DFT results

Formula & Space group & Method & Mean atomic volume [Å³ per atom] \\
\hline
Sb4Se5S & P21/m & r2SCAN+rVV10 & 27 \\
Mn3 S5 Zr1 & C2/m & r2SCAN+rVV10 & 18 \\
CoFe4In3O12 & P63/mmc & r2SCAN+U & 11 \\
Sr2YF7 & P1 & r2SCAN & 14 \\